Computed values

formula  system  method  remark  result
bare (111)-oriented rhodium surface  ordered monolayer of the sulfonic acid C8H18O3S (R-SO3H → RSO3* + ½ H2, R = octyl), areal density 3.22 nm⁻², 1-molecule supercell  r2SCAN+rVV10 on rev-vdW-DF2 geometries  this kind of calculation missed its lab check; such changes were mostly too negative  work function shift ΔΦ on coating -2.20 eV
isolated Mn adatom on single-layer WS$_2$  -  PBEsol  the same calculation in r2SCAN+rVV10 missed its lab check on barriers; assumes that the spin changes freely along the path; functionals disagree on its spin  E$_a$ for hopping along the fast-diffusion direction 0.587 eV
cation-codoped polar orthorhombic Hf$_{0.5}$Zr$_{0.5}$O$_2$ containing Ca (3.12% of cation sites) and Ta (6.25% of cation sites)  relaxed lattice parameters and positions (zero stress), one Zr$_{15}$Hf$_{14}$Ta$_2$CaO$_{64}$ SQS, no configurational averaging  r2SCAN  not checked against measurements  average high-frequency dielectric constant ε$_∞$ 4.89
As$_2$Se$_3$ with an amorphous structure  reaction As-Se + NH3 → As-NH2 + H-Se of one molecule with one As-Se bond, for one representative 2.42 Å As–Se bond, attacked As coordinated by 3 Se, leaving Se by 2 As, As–Se–As angle 100°  transition-state theory on r2SCAN+rVV10  not checked against measurements; a learned potential made the glass; no tunnelling or back reaction  common logarithm of the preexponential factor A in s⁻¹ (T = 900 °C, zero-point contribution included) 12.8